Computed values

Crystal & Space group & Case & Method & Remark & Result \\
\hline
baddeleyite (ZrO$_{2}$) & - & defect pair of Sc substituting for Zr and an O monovacancy (ScZr–VO), charge +2, spin 1/2, on the O site with 3 Zr at a mean 2.09 Å, about C1 symmetry, nucleus: Zr with 7 O at 2.03 to 2.27 Å, 2.22 Å from the atom with the most spin & HSE06 & the isotropic part is numerically unsure by about 3 MHz; the isotropic part lacks core polarization & ⁹¹Zr isotropic hyperfine coupling constant 6.73 MHz \\
Aurivillius-phase SrBi2Ta2O9 & Cmc21 & Ba on Bi's site & DD-RSH-CAM & this method missed its lab check & most positive stable charge 3 e; lowest charge state that is stable -1 e \\
clean (111) surface of aluminum & - & Ge atom (in GeH3; bonded to 3 H, and to Al of the surface) of the adsorbed product of the step GeH4 → GeH3* + H*, at a coverage of 0.91/nm² & r2SCAN ΔSCF on r2SCAN+rVV10 geometries & its lab check passed, but had no case like this; a 3p hole stands in for the 3d one; the product may have lower forms & Ge 3d5/2 binding energy (referenced to the Fermi level, calibrated to one measured line) 29.13 eV \\
w-AlN & - & Pt substituting for Al (PtAl), defect conc. 1E20/cm3, q = +1, 2 unpaired e⁻, excl. free-carrier scattering & HSE06 (partly with r2SCAN force constants) + T-matrix and Boltzmann transport & the same calculation in r2SCAN missed its lab check on dopants that give free carriers; the defect's scattering is probably a little low; leaves out scattering by the defect's spin or reorientation & mode-averaged phonon-defect scattering rate at 2 THz with only the interatomic force constants (IFCs) perturbed 1.6 ns⁻¹; mode-averaged phonon-defect scattering rate at 3 THz with only the interatomic force constants (IFCs) perturbed 13 ns⁻¹; mode-averaged phonon-defect scattering rate at 4 THz with only the interatomic force constants (IFCs) perturbed 100 ns⁻¹; mode-averaged phonon-defect scattering rate at 6 THz with only the interatomic force constants (IFCs) perturbed 170 ns⁻¹; mode-averaged phonon-defect scattering rate at 8 THz with only the interatomic force constants (IFCs) perturbed 110 ns⁻¹; mode-averaged phonon-defect scattering rate at 12 THz with only the interatomic force constants (IFCs) perturbed 92 ns⁻¹ \\
hydrogen interstitial defect in amorphous In-Al-Zn oxide of metal composition In:Al:Zn = 3:1:2 & - & 154-atom supercell, sample 5 & DD-PBE0 & a learned potential made the glass; the activation energy is too high, to judge by measurements on In-Ga-Zn oxides & long-range E$_{m}$ from the lowest-energy site in the +1 charge state 1.29 eV \\
Si$_{2}$N$_{2}$O & Cmc2$_{1}$, #36 & N monovacancy (VN), charge state +3 & r2SCAN & metastable, as the same atoms form a lower defect; a lower, rearranged state exists & Bader effective charge of an individual Si atom at a distance of 2.2 Å from the defect center 3.03 e; Bader effective charge of an individual O atom at a distance of 2.7 Å from the defect center -1.61 e; average net Bader charge of 2 silicon atoms at a distance of 2.7 Å from the defect centre 3.08 e; average net Bader charge of 2 nitrogen atoms at a distance of 2.8 Å from the defect centre -2.29 e; Bader effective charge of an individual O atom at a distance of 2.8 Å from the defect center -1.61 e; average net Bader charge of 4 nitrogen atoms at a distance of 2.9 Å from the defect centre -2.29 e \\
polar orthorhombic Hf$_{0.5}$Zr$_{0.5}$O$_{2}$ (space group Pca2_1) with 12.5% of the cations replaced by Y and 6.25% of the anions replaced by F & - & zero external stress, random alloy modelled by one Hf$_{14}$Zr$_{14}$Y$_{4}$O$_{60}$F$_{4}$ SQS & PBEsol & not checked against measurements & bulk modulus K (VRH) 202 GPa; Hill-averaged shear modulus 98 GPa \\
MoSi2 & I4/mmm & free-standing 2 nm diameter [110] nanowire, 106 atoms per repeat, as Mo36Si70 & r2SCAN & - & fraction of bulk bonds broken in the ideal cut (bond cutoff 3.13 Å) 13 %; ratio of undercoordinated to total atoms N$_{uc}$/N$_{tot}$ for the ideal bulk truncation 43 % \\
H_i in a-In-W-O (In:W = 5:1) & - & - & DD-PBE0 & a learned potential made the glass; not checked against measurements & standard deviation over sites of the lowest single-hop barrier for proton transfer to another O, charge +1 0.36 eV \\
2H-MoS$_{2}$ & P6$_{3}$/mmc, #194 & defect pair of Ti substituting for Mo and a S monovacancy (TiMo–VS), 2H polytype, at the measured lattice, charge 0, atom: Mo with 5 S at 2.32 to 2.39 Å, 2.5 Å from the defect & HSE06 ΔSCF on r2SCAN geometries & such values missed their lab check, which had only other elements; the ground state's spin is unsure & Mo 3d binding energy shift with respect to the pristine bulk -0.37 eV \\
Th diffusion along the Σ3(111)[1$\bar{1}$0] symmetric tilt GB in fcc Ir & - & - & r2SCAN & this method missed its lab check & E$_{m}$(Th_Ir–V_Ir) along [1$\bar{1}$0] 2.44 eV; E$_{m}$(Th_Ir–V_Ir) along [11$\bar{2}$] 2.44 eV \\
gaseous Ru(CH3O)(CH3)(CO)2 & - & - & ωB97X-D3(BJ) & - & μ$_{tot}$ 1.27 D \\
hexagonal La2O3 & P-3m1 & Ge on La's site next to interstitial O, charge +2, spin 1/2, about C1 symmetry, nucleus: La with 8 O at 2.31 to 3.20 Å, 2.58 Å from the atom with the most spin & DD-PBE0 on HSE06 geometries & - & Voronoi atomic spin population ρ -0.002 electrons \\
Zn substituting for Al near the a-Al$_{2}$O$_{3}$/a-InGa$_{3}$Zn$_{2}$O$_{8}$ interface & - & 2.0 Å into the amorphous Al2O3 from interface 2, at a site bonded to 4 O, Fermi level at the VBM of amorphous InGa3Zn2O8, against hcp Zn and fcc Al & HSE06 & one site in one model; not converged with the cell's size; a hybrid's energy for a metal is a doubtful reference; not checked against measurements & formation energy of the defect with charge q = +1 3.83 eV \\
tetragonal SrTiO$_{3}$ & - & Ni substituting for Ti (NiTi), charge state 0 & r2SCAN & such values missed their lab check, which had only other elements & initial-state contribution to the Sr 3d XPS binding-energy shift from the pristine crystal, averaged over 8 atoms 3.3 Å from the defect centre -0.06 eV; Ti 2p XPS binding energy shift from the pristine host (initial-state approximation, one atom 3.9 Å away from the defect center) 0.04 eV \\
Si dangling bond (backed by two Si and one O) with added CH3 near the interface of SiO2 on Si0.75Ge0.25(001) strained to Si & - & depth in Si$_{0.75}$Ge$_{0.25}$ = 0.8 Å, relative to interface 2 & r2SCAN & one site in one model; its depth differs with its charge; this method missed its lab check & C–H bond length in charge state 0 1.086 angstrom; harmonic C–H stretching wavenumber in charge state 0 3137 cm^-1; anharmonic C-H stretch wavenumber, charge state 0 3024 cm^-1; harmonic ν(C-D) at q = 0 2303 cm^-1; anharmonic C-D stretch wavenumber at charge state 0 2242 cm^-1 \\
Ni$_{2}$Si & Pnma, #62 & Zn hopping between interstitial positions, lattice parameters b < a < c & optB86b-vdW on r2SCAN geometries & not checked against measurements & energy barrier for migration parallel to [010] 0.76 eV; migration barrier in all three dimensions 1.06 eV; solution energy at the highest saddle point, relative to bulk Zn 4.39 eV; E$_{int}$ − E$_{min}$, with E$_{int}$ for the true interstitial and E$_{min}$ for the lowest-energy form, on a host site 0.56 eV; E$_{m}$ for the direct interstitial mechanism, solute never residing on a host site 0.51 eV \\
Al$_{2}$SbAs & P$\bar{4}$m2, #115 & N substituting for As (NAs), ordered alloy, chemical potentials referenced to the elemental phases & r2SCAN+rVV10 with HSE06 band edges & not checked against measurements & midgap formation energy 0.57 eV; ground-state defect charge for E$_{F}$ − E$_{V}$ = E$_{g}$/2 0.00 e \\
atomic C on the TiN(100) surface & - & carbon in the energetically favored site, area density 1.4 nm⁻² & rev-vdW-DF2 & run without spin, though it may be magnetic & max. host atom displacement 0.17 angstrom; energy cost of distorting the host lattice 0.49 eV \\
gaseous CoCp(C2Me2)(CO) & - & name: (2-butyne)(carbonyl)(cyclopentadienyl)cobalt & G0W0@ωB97X-D3(BJ)//ωB97X-D3(BJ) & not checked against measurements & binding energy of occupied level 25 counted down from the HOMO, degenerate levels counted once 34.0 eV \\
amorphous indium gallium zinc oxide with an atomic ratio of In:Ga:Zn = 5:1:3 & - & Ga atom (bonded to 4 O; 2.62 Å from the defect) at interstitial H (charge -1; as a hydroxyl; nearest metals Zn at 2.6 Å, In at 2.6 Å, Ga at 2.6 Å, Zn at 2.6 Å and Ga at 2.7 Å) & r2SCAN & not checked against measurements; a learned potential made the glass; it may ionize in a larger cell; metals trap two of the electrons, and in HSE06 such forms are almost never as stable as charge +1; includes a lasting rearrangement of the glass; without the cell's charged background, about 0.2 eV higher per unit of positive charge; with the core hole its sign may differ & Ga 1s BE shift (initial state only) vs. mean Ga BE of the defect-free film 0.44 eV; Ga 1s binding energy shift without final-state effects, relative to the same atom in the absence of the defect -0.04 eV \\
bare m-HfO$_{2}$($\bar{1}$11) surface & - & one impact of a neutral 50 eV Ar atom, angle of incidence 30° (normal = 0°), 0.55 Å from Hf 1.2 Å below the top and 1.68 Å from O 0.6 Å below the top, 0 K, depth below the topmost host atom, negative for positions above it & r2SCAN molecular dynamics & one trajectory, not a mean & slab kinetic energy at 102.5 fs 10.47 eV; slab kinetic energy at 311 fs 8.18 eV \\
As-doped ZnSe (F-43m, 6.25% of Se sites substituted, 1.4×10²¹ cm⁻³) & - & periodic neutral impurities, r2SCAN lattice of the undoped host, spin-orbit coupling neglected & TASK on r2SCAN geometries & the same calculation in HSE06 missed its lab check; the mass is rough, as the band is strongly mixed & optical m* for p-type carriers 0.704 m0; unscreened Drude plasma energy 1.64 eV \\
gas-phase dissociation NbF5(NHMe2)⁺ (in loosely held pieces) → NbF4(NHMe2)⁺ + F & - & - & ωB97M-V//ωB97X-D3(BJ) & not checked against measurements & energy change on dissociation at 0 K 3.27 eV \\